Crystal & Space group & Case & Theory & Remark & ω$_{max}$(Γ) [cm^-1] \\
\hline
tetragonal VAl intermetallic & P4/mmm & keeping the TiAl lattice & GGA-PBE & without LO-TO splitting & 271 \\
cubic Fe$_{3}$Sn intermetallic & Fm-3m & - & GGA-PBE & without LO-TO splitting & 242 \\
monoclinic scandium yttrium aluminum nitride Sc$_{2}$YAl$_{2}$N$_{5}$ & C2/m & - & PET-MAD-S 1.6+D3(BJ) (machine-learned potential) & without LO-TO splitting & 697 \\
KNaGeF6 & F-43m & -0.5% biaxial strain in the (001) plane & GGA-PBE & without LO-TO splitting & 605 \\
trigonal ordered In$_{0.5}$Ga$_{0.5}$Sb & P3m1 & pressurized to 1 GPa & LDA & without LO-TO splitting & 220 \\
tetragonal ScCu$_{2}$ intermetallic & I4/mmm & biaxially strained by +0.8% in the (001) plane & GGA-PBE & without LO-TO splitting & 252 \\
trigonal Se1 Te1 W1 & P-3m1 & biaxially strained by +2% in the (0001) plane & SevenNet-0+D3(BJ) (machine-learned potential) & without LO-TO splitting & 235 \\
tetragonal ordered AlP$_{0.25}$As$_{0.75}$ & I-42m & - & PET-OMat-S (machine-learned potential) & without LO-TO splitting & 395 \\
cubic titanium germanide TiGe & F-43m & - & CHGNet 0.3.0 (machine-learned potential) & without LO-TO splitting & 258 \\
trigonal As1 Ge1 Hg1 N1 & P3m1 & - & GGA-PBE & without LO-TO splitting & 628 \\
trigonal ordered Sn$_{0.5}$Si$_{0.5}$C & P3m1 & - & r²SCAN & without LO-TO splitting & 806 \\
MnMoGa2 & P21/m & - & MACE-MPA-0 (machine-learned potential) & without LO-TO splitting & 184 \\